{"compound": "O vacancy close to the SiO2/Si0.25Ge0.75(001) interface, with unstrained Si0.25Ge0.75", "system": "0.1 Å into the Si0.25Ge0.75 from interface 1, total charge +1, reaction: Si-H-Si → Si-Si + H on a nearby anion", "method": "HSE06", "remark": "one path at one site in one model; not checked against measurements", "Ea,fwd [eV]": 1.92}
{"compound": "non-crystalline In2O3", "system": "O atom (bonded to 4 In; 2.61 Å from the defect) at interstitial H (charge +1; as a hydroxyl; nearest metals In at 2.5 Å, In at 2.6 Å, In at 2.7 Å, In at 2.8 Å and In at 3.0 Å)", "method": "r2SCAN", "remark": "such values missed their lab check; a learned potential made the glass", "¹⁷O quadrupolar coupling constant C_Q [MHz]": 2.47, "electric field gradient asymmetry parameter": 0.57}